Calculated properties

C2Cr2Nb (space group P-3m1) by r2SCAN => highest magnetic moment on any atom 2.09 μ_B, J_s 0.00 T, absolute value of the spin polarization at E_F 0.00 %, energy change from FM to the most stable non-FM ordering -134 meV per magnetic atom
Fe3Ga5O12 (space group P-3m1) by HSE06 => formation enthalpy -1.78 eV atom⁻¹
Cu2Mo2S5 (space group P21/c) by r2SCAN+rVV10 => crystal density 5.13 g cm⁻³
LaOPZn (space group P4/nmm), (102) facet by r2SCAN => surface energy 0.71 J m⁻²
Ba5Fe4Nd2O15Sr (space group Cc) by r2SCAN+U+rVV10 => formation enthalpy -2.75 eV atom⁻¹
CuBS2 (space group I-42d) by r2SCAN => magnetic moment per atom 0.00 μ_B/atom
Zr9CoPd8CuPb9 (space group I-4m2), (211) surface by r2SCAN => surface energy 1.46 J m⁻²
GdV (space group P4/nmm) by r2SCAN => average volume per atom 23.7 Å^3/atom
Ge3MgMn4 (space group P4mm) by r2SCAN => highest magnetic moment on any atom 4.03 μ_B, J_s 0.02 T, absolute value of the spin polarization at E_F 16 %, energy change from FM to the most stable non-FM ordering -94 meV per magnetic atom
Re2Si (space group Pbam) by r2SCAN => formation enthalpy -0.25 eV atom⁻¹
Mg2MnNi3 (space group R-3m) by r2SCAN => magnetic moment per atom 0.71 μ_B/atom
Hf4LaMo2 (space group Pm) by r2SCAN => magnetic moment per atom 0.00 μ_B/atom
O5RuW (space group Cc) by r2SCAN+rVV10 => formation enthalpy -1.80 eV atom⁻¹
LaNi3O12Sb2 (space group P-3) by r2SCAN => compression modulus 164 GPa
CoMn3Pd2 (space group P4/mmm), (203) facet by r2SCAN => surface energy 1.87 J m⁻²
MoNb2O6 (space group P2_1/c) by r2SCAN => highest magnetic moment on any atom 0.90 μ_B, J_s 0.00 T, energy change from FM to the most stable non-FM ordering -127 meV per magnetic atom